Calculated properties

With PBE0, we obtain for orthorhombic K$_{2}$PdS$_{2}$ (potassium palladium sulfide) (Cmc2$_{1}$) a computed direct gap E$_{g}$,dir of 3.449 eV.